{"formula": "Zr8O3N2", "sg": "R-3m", "case": "(01-12) surface", "xc": "r2SCAN meta-GGA", "surface energy σ [J m-2]": 1.5}
{"formula": "Zr3CSb", "sg": "Cmcm", "xc": "r2SCAN meta-GGA", "net magnetization [μ_B/atom]": 0.0}
{"formula": "AlNbO3", "sg": "R-3", "xc": "r2SCAN+rVV10", "mean atomic volume [Å³/atom]": 10}
{"formula": "Li7NbO6", "sg": "R3", "xc": "HSE06 hybrid DFT", "calculated minimum vertical gap between the valence and conduction bands [eV]": 5.60}
{"formula": "LiNb2O5", "sg": "Cmcm", "case": "v_O×, oxygen chemical potential at its upper limit", "xc": "r2SCAN meta-GGA", "E_f [eV]": 5.2}
{"formula": "Pd4Au4In", "sg": "I4/mmm", "xc": "r2SCAN meta-GGA", "crystal elongation from the Wulff construction": 1.08, "flatness of the equilibrium crystal shape": 1, "area fraction of the dominant facet family in the Wulff shape [%]": 59, "⟨γ⟩_Wulff [J m-2]": 1.191, "energy of formation for a particle 5 nanometres in size [eV per atom]": -0.105, "sphericity (Wulff construction)": 0.93}
{"formula": "NaLuO2", "sg": "R-3m", "xc": "r2SCAN+rVV10", "density [g/cm³]": 7.41, "formation energy with respect to competing phases [meV per atom]": -144, "cohesive energy [eV per atom]": 5.97}
{"formula": "Pt5S4", "sg": "P21/c", "xc": "r2SCAN meta-GGA", "heat of formation [eV per atom]": -0.4}
{"formula": "Bi3SbTe6", "sg": "P21/m", "xc": "HSE06 hybrid DFT", "calculated band gap Eg [eV]": 0.9}
{"formula": "Y3GaO(100) slab", "sg": "Pnma", "xc": "r2SCAN+rVV10", "surface energy σ [J m-2]": 1.3}
{"formula": "Mn6SbO12(0001) slab", "sg": "R-3", "xc": "r2SCAN meta-GGA", "E_vac − EF [eV]": 5.8}
{"formula": "Mn3MoS6(-213) slab", "sg": "P-1", "xc": "PET-MAD", "ΔE_ads of undissociated H2 (relaxed and computed with an ML potential) [eV]": -0.35}
{"formula": "NaNdPdO3", "sg": "C2/m", "xc": "G0W0 from r2SCAN", "remark": "4f levels left out", "smallest vertical quasi-particle gap at the G₀W₀ level with an r²SCAN reference [eV]": 2.55, "direct QP gap minus fundamental QP gap (G_0W_0 from r2SCAN) [eV]": 0.26}
{"formula": "LaNi2In2", "sg": "C2/m", "xc": "r2SCAN meta-GGA", "net magnetization [μ_B/atom]": 0.0}
{"formula": "elpasolite Cs2NaYBr6", "sg": "Fm-3m", "case": "interstitial H", "xc": "the study of a defect (r2SCAN+rVV10, against HSE06's band edges)", "ΔHf of the defect at EF = E_VBM + Eg/2 in its most favorable growth limit [eV]": 2.51}
{"formula": "Cu2HfSe3", "sg": "C2/m", "xc": "r2SCAN+rVV10", "net magnetization [μ_B/atom]": 0.0}
{"formula": "NaLuTi2O6", "sg": "Pmc21", "xc": "r2SCAN meta-GGA", "calculated band gap Eg [eV]": 3.3}
{"formula": "Mo2CuP", "sg": "C2/m", "xc": "r2SCAN meta-GGA", "incompressibility [GPa]": 244}
{"formula": "Ti4GaN2", "sg": "Cmcm", "case": "(130) surface", "xc": "r2SCAN meta-GGA", "E_vac − EF [eV]": 3.8}
{"formula": "GeSeS", "sg": "I212121", "xc": "r2SCAN meta-GGA", "mean atomic volume [Å³/atom]": 26}
{"formula": "Y4Se3S2", "sg": "C2/m", "xc": "DFT (PBEsol)", "net magnetization [μ_B/atom]": 0.0}
{"formula": "Cs2CaTe2(010) slab", "sg": "Ibam", "xc": "r2SCAN meta-GGA", "ionization energy [eV]": 3.9}
{"formula": "Mn2Al", "sg": "I4/mmm", "xc": "r2SCAN meta-GGA", "density [g/cm³]": 5.61, "formation energy with respect to competing phases [meV per atom]": 39, "cohesive energy [eV per atom]": 3.54, "DOS at the Fermi level [per eV per atom]": 0.76}
{"formula": "BaCu3O4", "sg": "Cmmm", "xc": "r2SCAN meta-GGA", "net magnetization [μ_B/atom]": 0.0}